Calculated properties

Compound & Symmetry & Theory & Result & experimental value \\
\hline
Al$_{16}$Hf$_{7}$PO$_{39}$N & P1 & r2SCAN0 & density ρ 5.64 g/cm³ & - \\
Zr$_{2}$TiGe$_{2}$C$_{2}$ & P-3m1 & GGA-PBEsol & density ρ 6.38 g/cm³; energy relative to competing phases 117 meV atom⁻¹; N(E$_{F}$) 0.24 per eV per atom & - \\
BiW$_{2}$Se$_{2}$S$_{2}$BrCl$_{2}$ & P1 & r²SCAN & density ρ 6.10 g/cm³; energy relative to competing phases 27 meV atom⁻¹; cohesive energy 4.16 eV atom⁻¹ & - \\
Ti$_{2}$AlC & R-3m & r²SCAN & density ρ 3.88 g/cm³; cohesive energy 5.75 eV atom⁻¹; N(E$_{F}$) 0.561 per eV per atom & Ti2AlC (P63/mmc): density 4.11 g/cm³ (theoretical density from lattice parameters) \\
HgZn$_{34}$PtTe$_{36}$ & Pmm2 & r²SCAN & density ρ 5.80 g/cm³; energy relative to competing phases 24 meV atom⁻¹; cohesive energy 2.45 eV atom⁻¹; N(E$_{F}$) 0.06 per eV per atom & - \\
Mg$_{4}$N$_{2}$Te & Fd-3m & r2SCAN+rVV10 & density ρ 3.56 g/cm³; energy relative to competing phases 137 meV atom⁻¹; cohesive energy 3.61 eV atom⁻¹ & - \\
Ca2Nb3Ge4 & P41212 & r²SCAN & density ρ 6.23 g/cm³; cohesive energy 4.90 eV atom⁻¹; N(E$_{F}$) 0.428 per eV per atom & - \\
Eu$_{3}$GaO & P4/mbm & r²SCAN & density ρ 7.39 g/cm³; energy relative to competing phases 16 meV atom⁻¹; cohesive energy 3.90 eV atom⁻¹; N(E$_{F}$) 1.17 per eV per atom & - \\
SrY2HfSe6 & C2/m & r2SCAN+rVV10 & density ρ 5.40 g/cm³; energy relative to competing phases 64 meV atom⁻¹; cohesive energy 5.35 eV atom⁻¹ & - \\
AlTiTe$_{3}$Cl & P2/m & r2SCAN+D4 & density ρ 4.56 g/cm³; energy relative to competing phases 26 meV atom⁻¹; N(E$_{F}$) 0.19 per eV per atom & - \\
Cu$_{2}$InAlSeS$_{3}$ & P1 & r2SCAN+rVV10 & density ρ 4.55 g/cm³; energy relative to competing phases 25 meV atom⁻¹; cohesive energy 4.07 eV atom⁻¹ & - \\
ScCoSi & P4/nmm & r²SCAN & density ρ 4.86 g/cm³; energy relative to competing phases 40 meV atom⁻¹; cohesive energy 5.21 eV atom⁻¹; N(E$_{F}$) 0.52 per eV per atom & - \\